Simulation summary

Formula	Theory	Remark	ΔE<sub>v</sub> (film relative to the substrate) [eV]	ΔE<sub>c</sub> (film relative to the substrate) [eV]
hexagonal AlN(10-10)/cubic CaTe(100) heterostructure	r2SCAN+rVV10 with HSE06 band edges	-	-1.66	1.96
zinc-blende BeTe(110)/cubic Si(110) heterostructure, fit 3	r2SCAN+rVV10 with HSE06 band edges	-	-0.315	0.953
cubic ScPdSb(100)/cubic Ge(100) heterostructure	r2SCAN+rVV10 with HSE06 band edges	-	0.0789	-0.192
cubic SrS(100)/orthorhombic Ba<sub>3</sub>P<sub>4</sub>(110) heterostructure	r2SCAN+rVV10 with HSE06 band edges	-	-1.59	0.755
rhombohedral RbLuSe<sub>2</sub>(10-11)/hexagonal ZnO(10-10) heterostructure	r2SCAN+rVV10 with HSE06 band edges	-	1.13	1.26
cubic ScN(100)/SiC(110) (F-43m) heterostructure	r2SCAN+rVV10 with HSE06 band edges	-	0.630	-0.671
SiO<sub>2</sub>(100) (I-42d)/cubic SrZrO<sub>3</sub>(110) heterostructure	r2SCAN+rVV10 with HSE06 band edges	-	-1.58	1.40
cubic MgAl<sub>2</sub>O<sub>4</sub>(100)/cubic SrTiO<sub>3</sub>(110) heterostructure, fit 3	r2SCAN+rVV10 with HSE06 band edges	-	-0.949	2.99
fluorite CaF<sub>2</sub>(111)/rhombohedral MgAl<sub>2</sub>Se<sub>4</sub>(0001) heterostructure	r2SCAN+rVV10 with HSE06 band edges	-	-3.94	3.60
hexagonal MoTe<sub>2</sub>(0001)/monoclinic ZnSiO<sub>3</sub>(110) heterostructure	r2SCAN+rVV10 with HSE06 band edges	-	3.44	-0.898
Fm-3m BaF2(111) on P21/m HfSe3(001)	r2SCAN+rVV10 with HSE06 band edges	-	-3.50	4.51
rock-salt NaI(100)/cubic CaTe(100) heterostructure	r2SCAN+rVV10 with HSE06 band edges	-	-1.92	0.527
tetragonal PbTiO<sub>3</sub>(100)/tetragonal BaTiO<sub>3</sub>(100) heterostructure	r2SCAN+rVV10 with HSE06 band edges	-	0.867	0.440
cubic NaBr(100)/cubic GaSb(110) heterostructure	r2SCAN+rVV10 with HSE06 band edges	-	-3.19	1.53
monoclinic Y<sub>2</sub>Si<sub>2</sub>O<sub>7</sub>(010)/tetragonal BaO<sub>2</sub>(110) heterostructure	r2SCAN+rVV10 with HSE06 band edges	-	-1.02	1.74
cubic AgCl(110)/pyrochlore La<sub>2</sub>Zr<sub>2</sub>O<sub>7</sub>(110) heterostructure	r2SCAN+rVV10 with HSE06 band edges	-	1.41	-1.78
rhombohedral AlF<sub>3</sub>(01-12)/tetragonal SnO<sub>2</sub>(100) heterostructure, fit 2	r2SCAN+rVV10 with HSE06 band edges	-	-2.26	5.63
I41/amd ThSiO4(100) on F-43m CdTe(110)	r2SCAN+rVV10 with HSE06 band edges	-	-3.14	2.37
C2/m Al2O3(100) on F-43m InP(110)	r2SCAN+rVV10 with HSE06 band edges	-	-2.17	3.09
cubic AlAs(110)/cubic GaP(110) heterostructure	r2SCAN+rVV10 with HSE06 band edges	-	0.0258	-0.207
cubic InP(111)B/InSe(0001) (P6<sub>3</sub>/mmc) heterostructure	r2SCAN+rVV10 with HSE06 band edges	-	1.10	1.36
cubic RbMnF<sub>3</sub>(100)/tetragonal ZrO<sub>2</sub>(001) heterostructure	r2SCAN+rVV10 with HSE06 band edges	-	1.49	1.28
cubic Xe(100)/cubic GaSb(100) heterostructure, fit 2	r2SCAN+rVV10 with HSE06 band edges	-	-3.97	2.39
P-3m1 MgI2(0001) on Fd-3m Ge(111)	r2SCAN+rVV10 with HSE06 band edges	-	-2.10	1.36
cubic NaBr(100)/zinc-blende BeTe(110) heterostructure	r2SCAN+rVV10 with HSE06 band edges	-	-2.36	0.596
perovskite GdScO<sub>3</sub>(100)/cubic SrTiO<sub>3</sub>(110) heterostructure	r2SCAN+rVV10 with HSE06 band edges	4f levels left out	-0.205	2.74
trigonal CaO<sub>2</sub>H<sub>2</sub>(0001)/orthorhombic BaPdS<sub>2</sub>(110) heterostructure	r2SCAN+rVV10 with HSE06 band edges	-	-2.96	1.98
cubic BaF<sub>2</sub>(111)/fergusonite GdNbO<sub>4</sub>(010) heterostructure	r2SCAN+rVV10 with HSE06 band edges	4f levels left out	-1.93	1.72
tetragonal BaTiO<sub>3</sub>(100)/cubic MgSe<sub>2</sub>(100) heterostructure	r2SCAN+rVV10 with HSE06 band edges	-	-2.01	-1.39
tetragonal BaO<sub>2</sub>(001)/tetragonal BaTiO<sub>3</sub>(210) heterostructure	r2SCAN+rVV10 with HSE06 band edges	-	0.142	0.714
cubic BaSnO<sub>3</sub>(110)/orthorhombic Sr<sub>2</sub>Ta<sub>2</sub>O<sub>7</sub>(010) heterostructure	r2SCAN+rVV10 with HSE06 band edges	-	0.0260	-1.75
F-43m CuCl(110) on I-42d CuGaS2(101), fit 2	r2SCAN+rVV10 with HSE06 band edges	-	0.0658	0.246